Simulation summary

When the reaction Al(C2H5)(acac)* → Al(C2H5)* + acac* on Al-terminated θ-CuAl2(001) (acac: acetylacetonate) is calculated with harmonic transition-state theory on RPBE//rev-vdW-DF2 (remark: DFT didn't follow the whole path), the log10 of the forward rate constant in s⁻¹ (200 °C) is 3.0, the log10 of the forward rate constant in s⁻¹ (300 °C) is 4.7 and the log10 of the forward rate constant in s⁻¹ (400 °C) is 5.8.
When chlorine loss from adsorbed SiCl$_{2}$F (SiCl$_{2}$F* → SiClF* + Cl*) on the Ni/Si-terminated NiSi(010) slab with bulk axes b < a < c is calculated with harmonic transition-state theory on rev-vdW-DF2 (remark: this method missed its lab check on barriers), the log10 of the forward rate constant in s⁻¹ (200 °C) is 11.5, the log10 of the forward rate constant in s⁻¹ (300 °C) is 11.6, the log10 of the forward rate constant in s⁻¹ (400 °C) is 11.7 and the log10 of the backward rate constant in s⁻¹ (300 °C, per site at unit coverages) is 6.0.
When the reaction N2H4* + Cl* → NH2NH* + HCl* on Rh(111) precovered with 6.0 Cl per nm² (1.01 nm² cell) is calculated with harmonic transition-state theory on r2SCAN+rVV10//rev-vdW-DF2 (remark: the same calculation in rev-vdW-DF2 missed its lab check on clean surfaces' barriers; the slab's lower magnetic state isn't used), the log10 of the forward rate constant in s⁻¹ (200 °C, per site at unit coverages) is -2.6, the log10 of the forward rate constant in s⁻¹ (300 °C, per site at unit coverages) is 0.2, the log10 of the forward rate constant in s⁻¹ (400 °C, per site at unit coverages) is 2.2 and the log10 of the backward rate constant in s⁻¹ (300 °C, per site at unit coverages) is 7.2.
We ran harmonic transition-state theory on RPBE//rev-vdW-DF2 on the elementary step CH$_{2}$C(C)C* + * → CHC(C)C* + H* on Ni(111) and found that its log10 of the forward rate constant in s⁻¹ (200 °C) is -0.3, its log10 of the forward rate constant in s⁻¹ (300 °C) is 2.0, its log10 of the forward rate constant in s⁻¹ (400 °C) is 3.6 and its log10 of the backward rate constant in s⁻¹ (300 °C, per site at unit coverages) is 8.5.